{"formula": "binding of Cl⁻ to [Mg(H2O)6]²⁺ in aqueous solution to form [MgCl(H2O)5]⁺ and H2O", "xc": "PBE0-D3(BJ)/SMD//B3LYP-D4 with no outer waters", "remark": "the same calculation in ωB97M-V/SMD missed its lab check; the method's mean absolute error on like measurements is 8.8 log units", "log10 of the binding constant at 25 °C": 5.0}
{"formula": "the aqueous equilibrium [Cd(H2O)7]²⁺ + CH2N5⁻ ⇌ [Cd(CH2N5)(H2O)5]⁺ + 2 H2O", "case": "ligand, in any protonation state: 5-aminotetrazolate", "xc": "DLPNO-CCSD(T)/CBS//B3LYP-D4 plus ωB97M-V/SMD solvation with no outer waters", "remark": "the same calculation in ωB97M-V/SMD missed its lab check; the method's mean absolute error on like measurements is 9.5 log units", "log10 of the binding constant at 25 °C": 5.8}
{"formula": "aqueous complexation reaction [Ga(NH3)3(H2O)3]3+ + NH3 = [Ga(NH3)4(H2O)2]3+ + H2O", "xc": "r²SCAN-D4/SMD//B3LYP-D4 with 12 explicit outer waters", "remark": "the same calculation in ωB97M-V/SMD missed its lab check; the method's mean absolute error on like measurements is 1.9 log units", "log10 of the binding constant at 25 °C": 2.1}
{"formula": "ligand-exchange equilibrium [Y(H2O)8]³⁺ + C5H7O2⁻ ⇄ [Y(C5H7O2)(H2O)6]²⁺ + 2 H2O in aqueous medium", "case": "ligand, in any protonation state: acetylacetonate", "xc": "PBE0-D3(BJ)/SMD//B3LYP-D4 with 12 explicit outer waters", "remark": "the same calculation in ωB97M-V/SMD missed its lab check; the method's mean absolute error on like measurements is 2.2 log units", "log10 of the binding constant at 25 °C": 9.3}